Crystal & Case & Theory & Remark & Result \\
\hline
thermal atomic layer deposition of MoSi$_{2}$ on the Si-terminated (10-11) surface of hexagonal MoSi$_{2}$ using sequential Mo(C$_{6}$H$_{6}$)$_{2}$, Si$_{2}$Cl$_{6}$ and H$_{2}$ pulses & doses: 10 Pa for 2 s then 100 Pa for 10 s then 100 Pa for 10 s, with 5 s purges & a mean-field microkinetic model on rev-vdW-DF2 (worse than guessing on published processes) & this model missed its lab check; the model has no sink for the precursor's carbon, so any that stays limits growth; some by-products' volatility is assumed; no growth of MoSi2, with solid C favoured; that may be false, as this functional puts deposition too far uphill & net growth per cycle (GPC) of Mo at 400 °C 0.067 atoms/nm²; net growth per cycle (GPC) of Si at 400 °C 0.13 atoms/nm² \\
Mo((CH$_{3}$)$_{3}$CN)2(N(CH$_{3}$)$_{2}$)2/O$_{3}$/H$_{2}$ thermal ALD of Mo on Mo(321) & doses: 10 Pa for 2 s then 100 Pa for 10 s then 100 Pa for 10 s, with 5 s purges & a mean-field microkinetic model on RPBE//rev-vdW-DF2 (worse than guessing on published processes) & this model missed its lab check; every site acts as a step edge in the model; the model has no sink for the precursor's carbon, so any that stays limits growth; saturation is unsure, as dense layers rebuild the surface; no growth of Mo, with solid Mo4O11 favoured; that may be false, as this functional puts deposition too far uphill & net growth per cycle (GPC) of Mo at 400 °C -0.015 atoms/nm² \\